formula; space group; theory; result
FePd2Au2; No. 139; DFT-r2SCAN; "mean Bader basin volume (Fe) 10.4 Å³; mean Bader basin volume (Pd) 16.0 Å³; mean Bader basin volume (Au) 17.7 Å³"
Gd3ScO; No. 221; DFT-r2SCAN; "mean Bader charge (Gd) 0.45 e; mean Bader charge (Sc) 0.16 e; mean Bader charge (O) -1.50 e"
V4O5F7; No. 1; r2SCAN+U; "electron density of states mass 4.0 m_e; effective density of conduction states at 300 K 2e+20 per cm³; distance to the next conduction band of its spin 0.26 eV; hole mass 13 m_e; hole density of states mass 16 m_e; effective density of valence states at 300 K 1.6e+21 per cm³"
CaGa2I6; No. 146; r2SCAN+rVV10; "electron density of states mass 4.0 m_e; effective density of conduction states at 300 K 2e+20 per cm³; distance to the next conduction band 0.47 eV; hole mass 2.3 m_e; hole density of states mass 4.3 m_e; effective density of valence states at 300 K 2.3e+20 per cm³"
Rh2TaSi; No. 63; DFT-r2SCAN; "interband ε2 (0.5 eV) 15; interband ε2 (0.75 eV) 22; interband ε2 (1 eV) 28; interband ε2 (1.25 eV) 26; interband ε2 (1.5 eV) 31; interband ε2 (2 eV) 31"
Sc2CuAg; P4/mmm; DFT-r2SCAN; bulk modulus 92 GPa
Sc3BiPO; P21/m; DFT-r2SCAN; "field gradient Vzz (Bi) 17.3 ×10²¹ V/m²; field gradient's asymmetry (Bi) 0.76; quadrupole coupling size (Bi) 176 MHz; highest NQR line (Bi) 28.0 MHz; field gradient Vzz (P) 0.87 ×10²¹ V/m²; field gradient's asymmetry (P) 0.65"
C9H6N2O5; No. 2; r2SCAN+rVV10 shifted to the HSE06 gap; "refractive index at 589 nm (at 45° from b) 1.49; refractive index at 589 nm (at 37° from a) 1.99; refractive index at 589 nm (at 51° from c) 2.31"